the reaction SiCl4* → SiCl3* + Cl* on Ru/Si-terminated CsCl-type RuSi(110) precovered with 14.4 Si per nm², 0.97 nm² cell by harmonic transition-state theory on optB88-vdW//rev-vdW-DF2 (remark: the same calculation in rev-vdW-DF2 missed its lab check on clean surfaces' barriers; the surface itself rearranges; DFT didn't follow the whole path) -> log10(k_rev/s⁻¹) at 300 °C, per site at unit coverages -2.5
zeta-diniobium pentoxide, aluminum substituting for niobium (Al_Nb) by DD-RSH-CAM -> (0/2-) CTL above the VBM 1.98 eV, (0/2-) CTL below the CBM 2.84 eV